| Crystal | System | Method | Remark | Result |
|---|---|---|---|---|
| the reaction Ta(CH3)2Cl2* → Ta(CH3)Cl2* + CH3* on Si-terminated TaSi2(10-12) | - | RPBE//rev-vdW-DF2 | this method puts whole depositions too far uphill; the surface itself rearranges | ΔE_rxn (species adsorbed separately) -1.30 eV |
| amorphous InGaZnO4 of low density (5.53 g/cm³) | Ga atom (bonded to 4 O; 2.51 Å from the defect) at an O vacancy holding two H (charge +2; as one H on metal and a hydroxyl; the missing O was bonded to 1 In and 2 Ga; nearest metals Ga at 1.7 Å, In at 2.2 Å, Ga at 2.5 Å, Zn at 3.0 Å and Ga at 3.5 Å) | r2SCAN meta-GGA | not checked against measurements; a learned potential made the glass; without the cell's charged background, about 0.2 eV higher per unit of positive charge; with the core hole its sign may differ | initial-state contribution to the Ga 1s binding energy shift from the average over Ga atoms in the defect-free film 0.18 eV; defect-induced initial-state shift in the Ga 1s binding energy of the same atom 0.25 eV |